- Mo5Zr2Ta in I4/mmm: HSE06 hybrid DFT lowest zone-centre optic mode frequency (negative when imaginary) 91.12 cm⁻¹
- CuRh2Hf3 in P4/mmm: LAK calculated bandgap 0.00 eV
- Mg6ZnSi in Pm-3: DFT-LDA calculated bandgap 0.00 eV
- Mg3Hg2SSe4 in R3m: DFT-LDA (remark: doubtful: it includes the strain energy of another functional's geometry) formation energy from the elements -0.85 eV/atom
- AgBaO2 in P4/mmm: DFT (PBEsol) V/N 16.3 Å^3/atom
- TaZrTiSe6 in P3m1, biaxially strained by +1.5% in the (0001) plane, cell otherwise fixed: r²SCAN+rVV10 avg. NN distance rNN 2.624 angstrom, shortest bond length from Se to its first coordination sphere 2.576 angstrom, longest center-to-vertex distance in the Se coordination polyhedron 2.670 angstrom
- W2GeC in P63/mmc, using the Nb2GeC cell parameters: HSE06 hybrid DFT electronic density of states near the Fermi level (within about 0.2 eV) 0.415 states/eV per atom
- Al2CoY in Cmcm, uniaxial strain ε = +0.5% along [100]: r2SCAN meta-GGA a-axis lattice constant 4.023 angstrom, b 10.14 angstrom, lattice parameter c 6.935 angstrom, D_calc 4.738 g/cm³, avg. NN distance rNN 2.532 angstrom, shortest bond length from Al to its first coordination sphere 2.452 angstrom
- Li2PbGeSeS3 in Cm: DFT (PBEsol) (remark: doubtful) hole effective mass (harmonic mean over directions) 0.703 m_0
- RhSrSi in P4/nmm: DFT (PBEsol) formation energy from the elements -0.81 eV/atom
- CuZr2Ge in P4/mmm: rSCAN electronic density of states near the Fermi level (within about 0.2 eV) 0.713 states/eV per atom, mean carrier speed at the Fermi energy 3.211 10⁵ m/s
- Ga2InIr3Fe3Ti3 in Imm2: DFT (PBEsol) longitudinal sound velocity vl (polycrystalline) 5.627 km s⁻¹, transverse acoustic velocity vT in polycrystalline form 3.025 km s⁻¹, Debye characteristic temperature from elastic data 422.1 K
- MnSr2O2Cl2 in I4/mmm, +1.6% uniaxial deformation along [001], cell otherwise fixed: DFT-LDA electronic density of states near the Fermi level (within about 0.2 eV) 0.339 states/eV per atom, spin polarization near EF -73.76 %, max. atomic spin moment ms 3.833 μ_B
- RhV2Si2 in P4/mbm: HISS calculated bandgap 0.00 eV
- Y3MgC in Pm-3m, uniaxial strain ε = +3% along [110]: r2SCAN meta-GGA (remark: without LO-TO splitting) highest phonon wavenumber at q = 0 (without LO–TO splitting) 319 cm⁻¹
- SnGeSSe in Pmmn, at p = 0.5 GPa: BEEF-vdW (remark: doubtful: it relaxed to a cell whose proportions differ from the given one's by over 8%) calculated bandgap 0.35 eV